First-principles data

We ran SevenNet-0+D3(BJ) (machine-learned potential) on C6H18B3Cl6N3Ge3 (R3c, #161) (remark: without LO-TO splitting) and found that its maximum zone-center phonon frequency (no LO-TO splitting) is 3455 1/cm. We ran PET-OMat-S (machine-learned potential) on Cr3N6NbZr2 (P3m1, #156) (remark: without LO-TO splitting) and found that its maximum zone-center phonon frequency (no LO-TO splitting) is 556 1/cm. We ran DFT (PBEsol) on BeCd4Te5 (I-4, #82) (remark: without LO-TO splitting) and found that its maximum zone-center phonon frequency (no LO-TO splitting) is 425 1/cm. We ran SevenNet-l3i5 (machine-learned potential) on Ba2GaTaO6 (Fm-3m) (remark: without LO-TO splitting) and found that its maximum zone-center phonon frequency (no LO-TO splitting) is 737 1/cm. When Li2NbO4Tl (I-42m, #121) is calculated with DFT (PBEsol) (remark: without LO-TO splitting), the maximum zone-center phonon frequency (no LO-TO splitting) is 791 1/cm. We ran DFT (r2SCAN) on HfInPd2 (P4/mmm, #123) (-0.75% uniaxial strain along [100]) (remark: without LO-TO splitting) and found that its maximum zone-center phonon frequency (no LO-TO splitting) is 163 1/cm. We ran PET-OMat-S (machine-learned potential) on CaPb4Se5 (I4/m, #87) (remark: without LO-TO splitting) and found that its maximum zone-center phonon frequency (no LO-TO splitting) is 163 1/cm. When Zr5Bi (Cmmm) is calculated with DFT (PBEsol) (remark: without LO-TO splitting), the maximum zone-center phonon frequency (no LO-TO splitting) is 205 1/cm. When CsLiO2 (C2/c) is calculated with SevenNet-l3i5 (machine-learned potential) (remark: doubtful: it relaxed to a cell whose proportions differ from the given one's by over 8%; without LO-TO splitting), the maximum zone-center phonon frequency (no LO-TO splitting) is 813 1/cm. When Cr2Cu5Ni (I4/mmm) is calculated with PET-OMat-S (machine-learned potential) (remark: without LO-TO splitting), the maximum zone-center phonon frequency (no LO-TO splitting) is 276 1/cm. When As3InTi4 (P63/mmc, #194) is calculated with MACE-MPA-0 (machine-learned potential) (remark: without LO-TO splitting), the maximum zone-center phonon frequency (no LO-TO splitting) is 256 1/cm. We ran DFT-LDA on I4MnRb2 (I4/mmm, #139) (remark: not the ground state; without LO-TO splitting) and found that its maximum zone-center phonon frequency (no LO-TO splitting) is 148 1/cm. When AsPdSr (P-6m2, #187) is calculated with DFT (PBEsol) (remark: without LO-TO splitting), the maximum zone-center phonon frequency (no LO-TO splitting) is 223 1/cm. When AgCo7CuSn3 (Imm2, #44) is calculated with MACE-MPA-0 (machine-learned potential) (remark: without LO-TO splitting), the maximum zone-center phonon frequency (no LO-TO splitting) is 232 1/cm. When In3ScO6 (R-3) is calculated with DFT (PBEsol) (remark: without LO-TO splitting), the maximum zone-center phonon frequency (no LO-TO splitting) is 655 1/cm. We ran PET-OMat-S (machine-learned potential) on B2Ni3Sc (P6/mmm, #191) (remark: without LO-TO splitting) and found that its maximum zone-center phonon frequency (no LO-TO splitting) is 604 1/cm. When AgF6PtTl (P312, #149) is calculated with PET-MAD-S 1.6 (machine-learned potential) (remark: without LO-TO splitting), the maximum zone-center phonon frequency (no LO-TO splitting) is 571 1/cm. We ran DFT (PBEsol) on LaGa2Si2 (P-3m1) (remark: without LO-TO splitting) and found that its maximum zone-center phonon frequency (no LO-TO splitting) is 317 1/cm. When C6Nb3Si2W (P3m1, #156) is calculated with MACE-MPA-0 (machine-learned potential) (remark: without LO-TO splitting), the maximum zone-center phonon frequency (no LO-TO splitting) is 628 1/cm. When Co6Fe3Ni2Pd4 (P1, #1) is calculated with EAM (force field) (remark: without LO-TO splitting), the maximum zone-center phonon frequency (no LO-TO splitting) is 270 1/cm. We ran SevenNet-l3i5 (machine-learned potential) on Al2BaMn2O8 (P-3, #147) (remark: without LO-TO splitting) and found that its maximum zone-center phonon frequency (no LO-TO splitting) is 802 1/cm. We ran PET-OMAD-S (machine-learned potential) on ordered Ga0.5Al3.5NAs3 (Pm, #6) (remark: without LO-TO splitting) and found that its maximum zone-center phonon frequency (no LO-TO splitting) is 635 1/cm. When CdSe6Sn5 (C2/m, #12) is calculated with MACE-MPA-0 (machine-learned potential) (remark: without LO-TO splitting), the maximum zone-center phonon frequency (no LO-TO splitting) is 140 1/cm. When FeGaV (I4mm, #107) is calculated with hybrid DFT (HSE06) (remark: without LO-TO splitting), the maximum zone-center phonon frequency (no LO-TO splitting) is 398 1/cm.